Simulation summary

elpasolite Cs2NaTbCl6, hole-type charge carriers | r2SCAN + spin-orbit coupling | thermoelectric power at room temperature and a carrier density of 1e+18 cm⁻³: 737 uV/K | thermoelectric power at room temperature and a carrier density of 1e+19 cm⁻³: 539 uV/K | thermoelectric power at room temperature and a carrier density of 1e+20 cm⁻³: 342 uV/K | thermoelectric power at room temperature and a carrier density of 1e+21 cm⁻³: 150 uV/K
silver gallium aluminum oxide (Ag2GaAlO4) (I-4), hole-type charge carriers | r2SCAN + spin-orbit coupling (remark: The undoped crystal's own electrons and holes change the coefficient by 10 μV/K or more up to 10¹⁸ per cm³ at 600 K and up to 10¹⁹ at 900 K, and the second set's often at heavier doping and lower temperature too. Those values, of which some even have their sign reversed, hang on the gap, and on giving electrons and holes the same relaxation time. r2SCAN usually makes a gap too narrow. HSE06 gives these bands a gap of 1.95 eV) | thermoelectric power at room temperature and a carrier density of 1e+18 cm⁻³: 775 uV/K | thermoelectric power at room temperature and a carrier density of 1e+19 cm⁻³: 576 uV/K | thermoelectric power at room temperature and a carrier density of 1e+20 cm⁻³: 378 uV/K | thermoelectric power at room temperature and a carrier density of 1e+21 cm⁻³: 184 uV/K
Al1 As1 O6 Zn2 (C2/c), hole-type charge carriers | r2SCAN + spin-orbit coupling | thermoelectric power at room temperature and a carrier density of 1e+18 cm⁻³: 776 uV/K | thermoelectric power at room temperature and a carrier density of 1e+19 cm⁻³: 578 uV/K | thermoelectric power at room temperature and a carrier density of 1e+20 cm⁻³: 379 uV/K | thermoelectric power at room temperature and a carrier density of 1e+21 cm⁻³: 181 uV/K
rhombohedral perovskite lanthanum gallate, n-type conduction | r2SCAN + spin-orbit coupling | thermoelectric power at room temperature and a carrier density of 1e+18 cm⁻³: -402 uV/K | thermoelectric power at room temperature and a carrier density of 1e+19 cm⁻³: -211 uV/K | thermoelectric power at room temperature and a carrier density of 1e+20 cm⁻³: -68 uV/K
strontium calcium tin telluride (SrCaSn2Te4) (P2/m), n-type conduction | r2SCAN + spin-orbit coupling | thermoelectric power at room temperature and a carrier density of 1e+18 cm⁻³: -354 uV/K | thermoelectric power at room temperature and a carrier density of 1e+19 cm⁻³: -177 uV/K | thermoelectric power at room temperature and a carrier density of 1e+20 cm⁻³: -80 uV/K | thermoelectric power at room temperature and a carrier density of 1e+21 cm⁻³: -43 uV/K
barium palladium titanium oxide (Ba2PdTiO6) (Fm-3m), hole-type charge carriers | HSE06 + spin-orbit coupling | thermoelectric power at room temperature and a carrier density of 1e+18 cm⁻³: 762 uV/K | thermoelectric power at room temperature and a carrier density of 1e+19 cm⁻³: 564 uV/K | thermoelectric power at room temperature and a carrier density of 1e+20 cm⁻³: 367 uV/K | thermoelectric power at room temperature and a carrier density of 1e+21 cm⁻³: 187 uV/K
spinel MgGa2O4 (Fd-3m), holes | HSE06 + spin-orbit coupling | thermoelectric power at room temperature and a carrier density of 1e+18 cm⁻³: 804 uV/K | thermoelectric power at room temperature and a carrier density of 1e+19 cm⁻³: 606 uV/K | thermoelectric power at room temperature and a carrier density of 1e+20 cm⁻³: 412 uV/K | thermoelectric power at room temperature and a carrier density of 1e+21 cm⁻³: 239 uV/K
Tl2Sr(SeO4)2 (R-3m), holes | r2SCAN + spin-orbit coupling | thermoelectric power at room temperature and a carrier density of 1e+18 cm⁻³: 790 uV/K | thermoelectric power at room temperature and a carrier density of 1e+19 cm⁻³: 591 uV/K | thermoelectric power at room temperature and a carrier density of 1e+20 cm⁻³: 393 uV/K | thermoelectric power at room temperature and a carrier density of 1e+21 cm⁻³: 201 uV/K
YAgZnF6 (P-31c), holes | HSE06 + spin-orbit coupling (remark: The holes are so heavy that they may hop rather than move in bands, which the calculation assumes) | thermoelectric power at room temperature and a carrier density of 1e+18 cm⁻³: 806 uV/K | thermoelectric power at room temperature and a carrier density of 1e+19 cm⁻³: 608 uV/K | thermoelectric power at room temperature and a carrier density of 1e+20 cm⁻³: 409 uV/K | thermoelectric power at room temperature and a carrier density of 1e+21 cm⁻³: 209 uV/K
thorium zirconium fluoride (ThZr2F12) (C2/m), hole-type charge carriers | HSE06 + spin-orbit coupling (remark: The holes are so heavy that they may hop rather than move in bands, which the calculation assumes) | thermoelectric power at room temperature and a carrier density of 1e+18 cm⁻³: 820 uV/K | thermoelectric power at room temperature and a carrier density of 1e+19 cm⁻³: 622 uV/K | thermoelectric power at room temperature and a carrier density of 1e+20 cm⁻³: 424 uV/K | thermoelectric power at room temperature and a carrier density of 1e+21 cm⁻³: 224 uV/K
In2GeTe4 (I-42m), electrons | r2SCAN + spin-orbit coupling (remark: The undoped crystal's own electrons and holes change the coefficient by 10 μV/K or more up to 10¹⁹ per cm³ at 300 K, up to 10²⁰ at 600 K and up to 10²⁰ at 900 K, and the second set's often at heavier doping and lower temperature too. Those values hang on the gap, and on giving electrons and holes the same relaxation time. r2SCAN usually makes a gap too narrow. HSE06 gives these bands a gap of 0.29 eV) | thermoelectric power at room temperature and a carrier density of 1e+18 cm⁻³: -51 uV/K | thermoelectric power at room temperature and a carrier density of 1e+19 cm⁻³: -136 uV/K | thermoelectric power at room temperature and a carrier density of 1e+20 cm⁻³: -77 uV/K | thermoelectric power at room temperature and a carrier density of 1e+21 cm⁻³: -23 uV/K
BiMg2AlO6 (R3), electrons | HSE06 + spin-orbit coupling | thermoelectric power at room temperature and a carrier density of 1e+18 cm⁻³: -390 uV/K | thermoelectric power at room temperature and a carrier density of 1e+19 cm⁻³: -201 uV/K | thermoelectric power at room temperature and a carrier density of 1e+20 cm⁻³: -64 uV/K